According to PBEsol at r2SCAN's lattice, a Ti atom occupying a Hf lattice site neighboring a B atom occupying a Si lattice site (Ti_{Hf}–B_{Si}) in tetragonal hafnium orthosilicate (I41/amd) (charge -1, C2v symmetry, local vibrational mode: the 3rd highest of 4, in a phonon gap) (remark: its lab check passed, but had no case like this) has a harmonic wavenumber of 776 cm-1.

According to HSE06, an interstitial Cu atom neighboring a C atom occupying an O lattice site (Cu_{i}–C_{O}) in alpha-quartz silicon dioxide (net spin 1 μB at charge 0 and 0 μB at charge -1, in a metastable form at charge 0) has a mass-weighted displacement ΔQ between the charge states (0/-1) of 9.01 amu^½ Å and a largest displacement of an atom between the charge states (0/-1) of 0.94 Å.

At the LAK on r2SCAN geometries level, an O atom (bonded to 1 Ga and 3 Zn; 3.58 Å from the defect) at an O vacancy with one H 2.4 Å away (charge -1; as H on metal; the missing O was bonded to 4 Zn; the metals nearest to the vacant site are Zn at 1.6 Å, Zn at 1.6 Å, Zn at 1.8 Å, Zn at 2.3 Å and Zn at 3.2 Å) in amorphous Ga-Zn oxide (Ga:Zn = 1:5) (remark: such values missed their lab check; a learned potential made the glass; the structure isn't a minimum in HSE06; it may ionize in a larger cell; metals trap two of the electrons, and in HSE06 such forms are almost never as stable as charge +1) shows a quadrupole coupling C_Q of ¹⁷O of -2.44 MHz.

According to harmonic transition-state theory on optB88-vdW//rev-vdW-DF2, *HCOOH → *HCOO + *H on (CH3)3CN*-precovered Mo(321), 3.0 (CH3)3CN* nm⁻² (1.67 nm² cell) (remark: the same calculation in rev-vdW-DF2 missed its lab check on clean surfaces' barriers; the layer has a lower arrangement that the search missed; counts from the reactant's rearranged layer; the search may have missed a lower arrangement of the layer; any barrier to entering the layer is left out) has a log10 of the reaction probability per collision from the gas (300 °C, if the layer doesn't block it) of 0.0.

According to rev-vdW-DF2, an isolated Sn atom on TiN(111) precovered with 1 ML of NH at the next-layer N positions (remark: the same calculation in r2SCAN+rVV10 missed its lab check on barriers; an idealized termination) has a hopping diffusion barrier in the easiest direction of 0.495 eV.

According to r²SCAN, a single Cl-for-O substitution in amorphous-phase Ga2O3 (charge +1, as a chloride ion, with Cl bonded to Ga at 2.30 Å, Ga at 2.35 Å) (remark: a learned potential made the glass) has a highest harmonic wavenumber of the defect's atoms, with the host held of 329 cm-1 and a Bader charge of that Cl of -0.64 e.

According to HSE06, a N vacancy neighboring a Ge atom occupying an Al lattice site (V_{N}–Ge_{Al}) in aluminum nitride (charge +1, spin 1/2, about Cs symmetry, nucleus: Ge with 3 N at 1.93 Å, part of the defect and with the most spin) (remark: the isotropic part lacks core polarization) has a principal ⁷³Ge hyperfine value (smallest in size) of -404 MHz, a principal ⁷³Ge hyperfine value (middle in size) of -405 MHz and a principal ⁷³Ge hyperfine value (largest in size) of -433 MHz.

According to HSE06, N on O's site next to a vacancy of O in Si2N2O (Cmc21) (in its lowest form at each charge) (remark: the supercell may bias an open shell's anisotropy; not checked against measurements) has a lowest principal value of the elastic dipole (positive if it expands the crystal) (charge 0) of -14.0 eV, a middle principal value of the elastic dipole (positive if it expands the crystal) (charge 0) of -3.8 eV and a highest principal value of the elastic dipole (positive if it expands the crystal) (charge 0) of -0.7 eV.

According to r2SCAN+rVV10//rev-vdW-DF2, the reaction Ir(cod)Cp(g) + 33/2 O2(g) → Ir(s) + 13 CO2(g) + 3/2 H2(g) + 7 H2O(g) (cod: 1,5-cyclooctadiene) (remark: this method missed its lab check, putting depositions too far uphill) has an electronic reaction energy of -67.80 eV, a reaction free energy with each gas at 1 bar (200 °C) of -70.16 eV, a reaction free energy with each gas at 1 bar (300 °C) of -70.68 eV and a reaction free energy with each gas at 1 bar (400 °C) of -71.21 eV.

At the rev-vdW-DF2 level, *CH3CH2OH → *CH3CHOH + *H on CH2CHCHCH2*-precovered Ru(0001), 2.0 CH2CHCHCH2* nm⁻² (1.02 nm² cell) (remark: not checked against measurements) shows a reaction energy (each species adsorbed separately) of -0.20 eV.

At the r2SCAN+rVV10 level, Si(100) slab with S surface coverage of 0.8 atoms per square nanometre, built from the bare p(2×2) surface with buckled dimers (1.18 nm² cell) (remark: from a provisional projection) shows a mean ICOHP of the intact back bonds to Si before the modification (surface Si bonded to 1 S of the added atoms) of -5.59 eV and a mean ICOHP of the intact back bonds to Si after the modification (surface Si bonded to 1 S of the added atoms) of -5.18 eV.

At the r2SCAN+rVV10 level, an unsaturated bond on a Si atom bonded to three O atoms, close to the interface of SiO2 on Si0.75Ge0.25(110) strained to match Si (4.3 Å into the amorphous SiO2 from interface 2, total charge 0, reaction: Si-H + H2O → Si-OH + H2) (remark: one path at one site in one model; may include a change elsewhere in the stack; not checked against measurements) shows an energy of the initial state relative to the neutral passivated site alone and H2O in the gas of 0.12 eV, an energy of the transition state relative to the neutral passivated site alone and H2O in the gas of 0.99 eV and an energy of the final state relative to the neutral passivated site alone and H2O in the gas of -1.11 eV.

At the r²SCAN level, a Ga atom (neighbours O at 1.87, 1.90 and 1.92 Å; H at 1.57 Å; nearest metal Zn at 3.00 Å; 1.57 Å from the defect) at an O vacancy holding one H (charge +1; as H on metal; the missing O was bonded to 2 Ga and 1 Zn; nearest metals Ga at 1.6 Å, Zn at 2.6 Å, Ga at 2.7 Å, Ga at 2.9 Å and Ga at 3.1 Å) in amorphous In-Ga-Zn oxide (In:Ga:Zn = 1:2:1) (remark: such values missed their lab check; a learned potential made the glass) shows a quadrupole coupling C_Q of ⁷¹Ga of 28.7 MHz and a field-gradient asymmetry η of 0.72.

At the LDA level, wurtzite AlN with Y on 25% of the cation sites, with the dopants filling adjacent basal planes in turn (stress-free, Al36Y12N48 cell, lowest unconstrained path found for polarization reversal in 48 formula units) (remark: not checked against measurements) shows a switching barrier of 37.0 meV per formula unit.

At the r2SCAN+rVV10 level, a free-standing (111) film of 6 cation layers cut from cubic (fluorite, Fm-3m) CeO2 (1×2 cell, bare, doped with 1 Zr for Ce per 102 Å² cell, dopants in the outermost cation layer) (remark: not checked against measurements) shows a solution energy (taking up monoclinic ZrO2 and giving off fluorite CeO2) of 0.731 eV per Zr and a change on doping in the vacuum-level step (face near the dopants minus far face) of 0.03 eV.

According to r2SCAN-D4//rev-vdW-DF2, the sublimation In2(C8H18As)2(Et)4(s) → In2(C8H18As)2(Et)4(g) (C8H18As has SMILES CC(C)(C)[As-]C(C)(C)C) (molecular crystal, space group P2/c, 2 formula units per primitive cell) (remark: the same calculation in rev-vdW-DF2 missed its lab check on differences between like compounds) has a sublimation enthalpy at 298 K of 134.9 kJ/mol.